DFT results

* Fe<sub>4</sub>CoNi<sub>3</sub>B<sub>4</sub> (Amm2, #38): r²SCAN (remark: doubtful: it includes the strain energy of another functional's geometry) heat of formation -0.22 eV/atom
* Ta<sub>6</sub>NbN<sub>7</sub> (Pm, #6), tungsten atom occupying a tantalum lattice site (W<sub>Ta</sub>) (site 2 of 3), site fraction 1/12: HSE06 substitution energy E<sub>sub</sub> 2.13 eV
* Ag2CuAlSe4 (I-4), Mg substituting for Cu, 1 in 4: SevenNet-0 (machine-learned potential) substitution energy E<sub>sub</sub> -2.19 eV
* Sr<sub>3</sub>Ir<sub>2</sub>Ga<sub>4</sub> (C2/m, #12), (010)-oriented surface, thickness t = 8.9 Å: vdW-DF near-Fermi-level density of states (DOS, window half-width ≈ 0.2 eV) 0.632 states/eV per atom
* ordered Al<sub>2</sub>Te<sub>0.5</sub>S<sub>2.5</sub> (Imm2, #44): OFR2 effective mass of electrons 0.45 m0
* wurtzite-stannite Cu<sub>2</sub>CdSiSe<sub>4</sub>, mercury atom occupying a cadmium lattice site (Hg<sub>Cd</sub>), site fraction 1/4: r2SCAN+SOC substitution energy E<sub>sub</sub> 0.92 eV
* ScZrIn (I4mm, #107): r²SCAN mean atomic volume 22.9 Å³/atom
* Co3PtAl4 (R3): r2SCAN+rVV10 mean atomic volume 12.6 Å³/atom